SiO2(101) (α-cristobalite, 4.9 single silanols/nm²), band of the O-H stretch of hydrogen-bonded OH bonded to Hf (mixed with the O-H stretch of weakly hydrogen-bonded OH bonded to Si; one mode per cell) at the reacting site after the step O-HfBr3* + H2O → O-HfBr2(OH)* + HBr (earlier: HfBr4 binds at O-H and loses Br as HBr), lateral cell size 1.6 nm² by rev-vdW-DF2 (remark: the product may have lower forms) → average length of the stretching bonds 0.980 Å